Simulation summary

We ran DFT-PBEsol on CoNiAl2 (P4/mmm, No. 123) (at 1.5 GPa) and found that its lowest ω_opt(Γ) (< 0 if imaginary) is 189.9 cm^-1.

We ran DFT-PBEsol on CdZnS2 (P-4m2) and found that its lowest ω_opt(Γ) (< 0 if imaginary) is 61.84 cm^-1, its orientationally averaged electronic relative permittivity εr,∞ is 6.269 and its polarization-averaged long-wavelength refractive index is 2.504.

We ran DFT-PBEsol on wurtzite GaAs (P63mc) (+2% biaxial strain in the (10-10) plane) and found that its lowest ω_opt(Γ) (< 0 if imaginary) is 56.78 cm^-1.

We ran GFN1-xTB (tight binding) on Al4P2AsSb (Pmm2, No. 25) (-2% uniaxial strain along [010]) and found that its lowest ω_opt(Γ) (< 0 if imaginary) is 12.66 cm^-1.

When HfZrTi4N6 (P3m1, No. 156) is calculated with PET-OMat-S (machine-learned potential), the lowest ω_opt(Γ) (< 0 if imaginary) is 83.63 cm^-1.

We ran PET-OMAD-S (machine-learned potential) on ScInGaN3 (Cm, No. 8) and found that its lowest ω_opt(Γ) (< 0 if imaginary) is 88.68 cm^-1.

When fluorite-type CoSi2 (Fm-3m) (+1.2% biaxial strain in the (001) plane) is calculated with GFN1-xTB (tight binding), the lowest ω_opt(Γ) (< 0 if imaginary) is 287.8 cm^-1.

When Ti2N2ClBr (Pmm2, No. 25) (+0.75% biaxial strain in the (001) plane) is calculated with DFT (LDA), the lowest ω_opt(Γ) (< 0 if imaginary) is 81.52 cm^-1.

We ran DFT-r2SCAN on HgZn (P4/mmm, No. 123) and found that its lowest ω_opt(Γ) (< 0 if imaginary) is 49.69 cm^-1.

When PbGe2SiS5 (Cm) is calculated with MACE-MPA-0 (machine-learned potential), the lowest ω_opt(Γ) (< 0 if imaginary) is -323.5 cm^-1.

When a sheet of AlN is calculated with rSCAN (remark: doubtful), the lowest ω_opt(Γ) (< 0 if imaginary) is 441.9 cm^-1.

When Ta2AsP (Imm2) (+4.5% uniaxial strain along [010]) is calculated with MACE-MPA-0 (machine-learned potential), the lowest ω_opt(Γ) (< 0 if imaginary) is 102.1 cm^-1.

We ran SevenNet-0 (machine-learned potential) on Zr3TiSe8 (Amm2, No. 38) and found that its lowest ω_opt(Γ) (< 0 if imaginary) is 28.90 cm^-1.

We ran DFT-PBEsol on BaSrTi2O6 (Amm2, No. 38) (-1.2% biaxial strain in the (001) plane) and found that its lowest ω_opt(Γ) (< 0 if imaginary) is 102.0 cm^-1.

When Ni4Si3Ge (Pm) is calculated with MACE-MPA-0 (machine-learned potential), the lowest ω_opt(Γ) (< 0 if imaginary) is 132.0 cm^-1.

We ran CHGNet 0.3.0 (machine-learned potential) on Sc4AlN5 (I4/mmm, No. 139) and found that its lowest ω_opt(Γ) (< 0 if imaginary) is -210.9 cm^-1.

When SnSiO4 (Cmmm, No. 65) is calculated with DFT-PBE, the lowest ω_opt(Γ) (< 0 if imaginary) is 142.2 cm^-1, the orientationally averaged electronic relative permittivity εr,∞ is 4.152 and the polarization-averaged long-wavelength refractive index is 2.038.

We ran PET-OMat-S (machine-learned potential) on Mg3Cd3As4 (P-42m, No. 111) and found that its lowest ω_opt(Γ) (< 0 if imaginary) is -56.63 cm^-1.

We ran MACE-MPA-0 (machine-learned potential) on In3GaS6 (R3, No. 146) and found that its lowest ω_opt(Γ) (< 0 if imaginary) is 57.56 cm^-1.

When Si9C (Cm, No. 8) is calculated with PET-OMAD-S (machine-learned potential), the lowest ω_opt(Γ) (< 0 if imaginary) is 117.6 cm^-1.

We ran WC on a 2D form of ZrNCl (+1.2% biaxial strain in its plane) and found that its lowest ω_opt(Γ) (< 0 if imaginary) is 68.09 cm^-1.

When Rb2PbClF6 (Fm-3m, No. 225) is calculated with PET-MAD-S 1.6 (machine-learned potential), the lowest ω_opt(Γ) (< 0 if imaginary) is -91.15 cm^-1.

When InGa3Te4 (P3m1, No. 156) (on the lattice of InGa3Se4) is calculated with PET-OMat-S+D3(BJ) (machine-learned potential), the lowest ω_opt(Γ) (< 0 if imaginary) is 21.94 cm^-1.

When Pd3Ta (I4/mmm, No. 139) (on the lattice of Pd3Cu) is calculated with DFT-PBEsol, the lowest ω_opt(Γ) (< 0 if imaginary) is 156.9 cm^-1.

We ran DFT-PBEsol on tetragonal TlInTe2 and found that its lowest ω_opt(Γ) (< 0 if imaginary) is 22.80 cm^-1.

When Pb3CdSeTe3 (Pmmm, No. 47) (-1.2% uniaxial strain along [010]) is calculated with PET-OMat-S (machine-learned potential), the lowest ω_opt(Γ) (< 0 if imaginary) is -31.25 cm^-1.

When HfZrTi2Se8 (C222, No. 21) is calculated with SevenNet-l3i5+D3(BJ) (machine-learned potential) (remark: doubtful: it relaxed to a cell whose proportions differ from the given one's by over 8%), the lowest ω_opt(Γ) (< 0 if imaginary) is -86.15 cm^-1.

When YSc2GaN4 (R3m, No. 160) (on the lattice of YSc2InN4) is calculated with DFT-PBE, the lowest ω_opt(Γ) (< 0 if imaginary) is 25.11 cm^-1, the orientationally averaged electronic relative permittivity εr,∞ is 10.26 and the polarization-averaged long-wavelength refractive index is 3.203.

We ran PET-MAD-S 1.6 (machine-learned potential) on Ge3Si7 (R3m) and found that its lowest ω_opt(Γ) (< 0 if imaginary) is 60.87 cm^-1.

When NaMnO2 (C2/m, No. 12) (on the lattice of NaNiO2) is calculated with MACE-MPA-0 (machine-learned potential), the lowest ω_opt(Γ) (< 0 if imaginary) is 187.2 cm^-1.

We ran DFT-r2SCAN on TiAu2 (I4/mmm) (-0.8% biaxial strain in the (001) plane) and found that its lowest ω_opt(Γ) (< 0 if imaginary) is 118.2 cm^-1.

When α-NaAlO2 (R-3m, No. 166) (+1% uniaxial strain along [1-100], other dimensions held) is calculated with DFT-PBE, the lowest ω_opt(Γ) (< 0 if imaginary) is 185.8 cm^-1, the orientationally averaged electronic relative permittivity εr,∞ is 2.983 and the polarization-averaged long-wavelength refractive index is 1.727. Experiment gives unstrained NaAlO2 (Pna21) a refractive index of 1.566 (at 589 nm).